RPBE run on substitutional Co on Si sites at the MoSi2(110)/TiN(111) interface (tetragonal MoSi2, Ti-terminated TiN), Γ = 1/0.71 atoms/nm², 4:9 interface supercell, twisted by 0.1°, TiN lattice strained 0.9% and 0.6% (remark: not checked against measurements; an idealized interface, with no sites tried inside the TiN) finished: lowest segregation energy, referenced to a substitutional site in bulk MoSi2 (negative values favour segregation) = -1.01 eV
r²SCAN run on As replacing Si at the (103)[010] STGB in C11b MoSi2, areal solute density 1/0.99 nm⁻² (remark: not checked against measurements) finished: lowest segregation energy, referenced to a substitutional site in bulk MoSi2 (negative values favour segregation) = -0.06 eV